DFT results

| Crystal | System | Functional | Remark | Transition level above valence band of monoclinic HfO2 (0/-2) [eV] |
|---|---|---|---|---|
| an O vacancy with 2 Y in place of 2 Hf beside it near the interface of monoclinic HfO2(001) on amorphous SiO2 | 0.2 Å into the monoclinic HfO2 from interface 1 | TASK | one site in one model; the defect moves or rebonds away from this site; the same calculation in HSE06 missed its lab check | 4.93 |